1. Ti2ZnGa in P4/mmm: r2SCAN nearest-neighbour spacing d(Ti–Ti) 2.78 Å, shortest Zn–Ga bond length 2.78 Å
2. CaLaMgAg in F-43m: r2SCAN shortest Ca–Ag bond length 3.34 Å, shortest La–Mg bond length 3.34 Å
3. tetragonal BiNaF4 in P4/mmm, #123: r2SCAN shortest Bi–F bond length 2.37 Å, shortest Na–F bond length 2.43 Å
4. monoclinic TlIF in P21/c, #14: r²SCAN+rVV10 shortest Tl–F bond length 2.50 Å, shortest I–F bond length 2.59 Å
5. YRh3Zn2 in P6/mmm: r2SCAN shortest Rh–Zn bond length 2.51 Å, shortest Y–Zn bond length 3.11 Å
6. La4AgSiN in Cmcm: r2SCAN shortest La–N bond length 2.54 Å, shortest La–Ag bond length 2.89 Å, shortest La–Si bond length 3.04 Å
7. Pu2Cl5 in C2/c: r²SCAN+rVV10 shortest Pu–Cl bond length 2.81 Å
8. monoclinic FeCaBaF7 in P21/c, #14: r²SCAN+U shortest Fe–F bond length 1.89 Å, shortest Ca–F bond length 2.20 Å, shortest Ba–F bond length 2.60 Å
9. hexagonal PtPd2Mg3La3 in P-62m, #189: r2SCAN shortest Mg–Pt bond length 2.75 Å, shortest Mg–Pd bond length 3.03 Å, shortest La–Pd bond length 3.12 Å
10. monoclinic Zr4CS in C2/m, #12: r2SCAN shortest Zr–C bond length 2.33 Å, shortest Zr–S bond length 2.53 Å
11. orthorhombic La4SbTeSe2 in Imma, #74: r²SCAN+rVV10 shortest La–Se bond length 3.05 Å, shortest La–Sb bond length 3.20 Å, shortest La–Te bond length 3.25 Å
12. hexagonal Ta3AsS3 in P63/m, #176: r2SCAN shortest Ta–S bond length 2.47 Å, shortest Ta–As bond length 2.63 Å